According to DFT-r2SCAN, the (110) surface of Zn4Be3Ge3O13 in P-43n has a VBM depth below vacuum of 7.2 eV. According to r2SCAN+rVV10, a (110) slab of LiBeP in F-43m, No. 216 has a VBM depth below vacuum of 4.2 eV. At the DFT-r2SCAN level, a (010) slab of Si10C9 in C222, No. 21 shows a VBM depth below vacuum of 5.6 eV. At the r2SCAN+rVV10 level, a (31-2) slab of NaCa2Y2AsS4 in C2/m, No. 12 shows a VBM depth below vacuum of 4.6 eV. At the DFT-r2SCAN level, a (101) slab of Al6TeO12 in P-1, No. 2 shows a VBM depth below vacuum of 8.4 eV. According to r2SCAN+rVV10, the (11-1) surface of LiAlF4 in P21/c has a VBM depth below vacuum of 9.6 eV. According to r2SCAN+rVV10, a (001) slab of Na2SbBr5 in P-1, No. 2 has a VBM depth below vacuum of 6.9 eV. According to r2SCAN+rVV10, a (11-20) slab of BiMg2AlTe2 in P3m1, No. 156 has a VBM depth below vacuum of 5.2 eV. According to DFT-r2SCAN, a (101) slab of Pt2SnO6 in P2/m, No. 10 has a VBM depth below vacuum of 7.0 eV. At the r2SCAN+rVV10 level, a (0001) slab of MgIn2Te4 in R-3m, No. 166 shows a VBM depth below vacuum of 5.0 eV. According to DFT-r2SCAN, a (010) slab of MgTeO4 in Cmmm, No. 65 has a VBM depth below vacuum of 7.7 eV. As measured, BaO (Fm-3m) has an ionisation energy of 5 eV (photoemission threshold). According to DFT-r2SCAN, a (100) slab of NaCl-type BaO has a VBM depth below vacuum of 3.2 eV. According to DFT-r2SCAN, a (013) slab of In2HfO5 in Pnma, No. 62 has a VBM depth below vacuum of 6.8 eV. According to DFT-r2SCAN, a (211) slab of cubic perovskite SrSiO3 has a VBM depth below vacuum of 6.0 eV. At the r2SCAN+rVV10 level, a (100) slab of SnGe4Se5 in Pnma, No. 62 shows a VBM depth below vacuum of 4.9 eV. At the r2SCAN+rVV10 level, the (102) surface of CdBeS2 in I-42d shows a VBM depth below vacuum of 6.5 eV. According to DFT-r2SCAN, a (20-1) slab of Al4Si3O12 in C2/m, No. 12 has a VBM depth below vacuum of 5.7 eV. According to DFT-r2SCAN, a (0001) slab of CsTa(BO3)2 in R-3m, No. 166 has a VBM depth below vacuum of 4.2 eV. At the DFT-r2SCAN level, the (110) surface of Pb2Re2O9 in I-4 shows a VBM depth below vacuum of 7.5 eV. At the DFT-r2SCAN level, a (110) slab of La3Ti2Ge4N11 in P4bm, No. 100 shows a VBM depth below vacuum of 3.5 eV. At the r2SCAN+rVV10 level, a (11-1) slab of K5Re(CN)6 in C2/m, No. 12 shows a VBM depth below vacuum of 4.2 eV. At the r2SCAN+rVV10 level, a (0001) slab of Bi2S3 in P-3m1, No. 164 shows a VBM depth below vacuum of 6.4 eV. At the r2SCAN+rVV10 level, the (010) surface of Mg2HgTe3 in Cc shows a VBM depth below vacuum of 5.9 eV. At the r2SCAN+rVV10 level, the (001) surface of TeO2 in Pbca shows a VBM depth below vacuum of 6.2 eV.